reaction Si2H6* + Cl* → SiH3SiH2* + HCl* on Si-terminated MnP-type RhSi(011) (axes b < a < c) precovered with 8.8 Cl per nm², slab cell with a surface area of 1.58 nm²
functional: rev-vdW-DF2
remark: DFT didn't follow the whole path
Si-H distance in the transition state (breaking bond): 2.02 Å
H-Cl distance in the transition state (forming bond): 1.53 Å
magnitude of the transition state's imaginary frequency (rigid slab): 763 cm-1
net Bader charge on the adsorbate in the transition state: 0.12 e
zero-point correction to the forward barrier: -0.08 eV

the reaction Si3H8* → SiH3SiH2SiH2* + H* on Si-terminated CoSi2(111) precovered with 9.0 Cl per nm², 1.12 nm² cell
functional: rev-vdW-DF2
remark: the surface itself rearranges; the layer rearranges into a higher form than its reference, and a lower one may exist; may include a further rebuilding of the surface; a lower path may have been missed
Si-H distance in the transition state (breaking bond): 1.96 Å
magnitude of the transition state's imaginary frequency (rigid slab): 937 cm-1
net Bader charge on the adsorbate in the transition state: -0.09 e
zero-point correction to the forward barrier: -0.06 eV

surface reaction SiH2Cl2* → SiHCl2* + H* on the silicon-terminated (111) face of C54-phase TiSi2 at an initial CH3CH(CH3)O coverage of 4.4 per nm², slab cell with a surface area of 1.36 nm²
functional: rev-vdW-DF2
remark: the layer has a lower arrangement that the search missed; the surface itself rearranges; counts from the reactant's rearranged layer; the top may be too high, as its layer is in a higher form than the reactant's; the search may have missed a lower arrangement of the layer; getting through the layer probably has a higher barrier
Si-H distance in the transition state (breaking bond): 1.91 Å
magnitude of the transition state's imaginary frequency (rigid slab): 272 cm-1
net Bader charge on the adsorbate in the transition state: -0.91 e
zero-point correction to the forward barrier: -0.10 eV

SiH3N(CH3)2* → SiH2N(CH3)2* + H* on Co/Si-terminated CoSi(100) with 3.2 Me-amd per nm², 1.56 nm² cell, Me-amd: N,N'-dimethylacetamidinate
functional: rev-vdW-DF2
remark: the layer has a lower arrangement that the search missed
Si-H distance in the transition state (breaking bond): 2.50 Å
magnitude of the transition state's imaginary frequency (rigid slab): 463 cm-1
net Bader charge on the adsorbate in the transition state: -0.27 e
zero-point correction to the forward barrier: -0.07 eV